An In atom (bonded to 5 O at 2.09 to 2.15 Å) in low-density non-crystalline InGaZnO4 (mass density 5.53 g/cm³) (pristine structure from quench run 3) was studied in r²SCAN with semicore states (remark: such values missed their lab check, which had only other elements; a learned potential made the glass), where its ¹¹⁵In NMR quadrupolar coupling parameter C_Q equals 390 MHz.